DFT results

[r2SCAN meta-GGA] RuB (P-6m2): net magnetic moment μ = 0.0 μB per atom
[r2SCAN meta-GGA] alpha2-GaTi₃, (30-31)-oriented surface: surface energy γ = 2.1 J/m^2
[Boltzmann equation in PET-MAD, on a structure that the potential relaxed and DFT didn't] ordered Mg₁.₅Cd₁.₅As₂ (No. 205), temperature: 300: Tr(κL)/3 at room temperature (BTE, ML interatomic potential) = 0.93 W/(m K), largest eigenvalue of the κl tensor at room temperature (MLIP + BTE) = 0.93 W/(m K), lowest principal lattice thermal conductivity (LTC) at room temperature from a phonon BTE calculation with a machine learning potential (MLP) = 0.93 W/(m K), highest-to-lowest directional ratio of lattice thermal conductivity κl at room temperature obtained by solving the BTE with a machine learning potential (MLP) = 1.00, average lattice thermal conductivity without isotope scattering at room temperature from the Boltzmann transport equation with a machine-learned interatomic potential = 0.93 W/(m K), mean relative phonon linewidth at room temperature (BTE, machine-learning potential) = 5.06 %
[HSE06 hybrid DFT] Pd2SnS6 (P-3m1): calculated bandgap energy = 1.1 eV